{"compound": "bare Cu(111) versus methylated amorphous SiO2 (SiOCH model) with 2.8 Si-CH3 per nm² and 1.4 OH per nm²", "system": "initial uptake of RuO4 after the inhibitor (dimethylamino)trimethylsilane (100 Pa; a full layer wherever it stays), precursor pressure of 10 Pa", "method": "transition-state theory on optB88-vdW//r2SCAN+rVV10 (no better than guessing on published processes)", "remark": "r2SCAN+rVV10 missed its lab check on sticking probabilities; first steps on ideal surfaces, not a film's selectivity; one patch of a glass that a learned potential made; the slab may have a lower form; this approach missed its lab check on selectivity; uptake on Cu(111) may be too high; uptake on SiOCH is rough", "log10(R_Cu(111)/R_SiOCH) for uptake at 150 °C": 11.8, "log10(R_Cu(111)/R_SiOCH) for uptake at 250 °C": 11.1}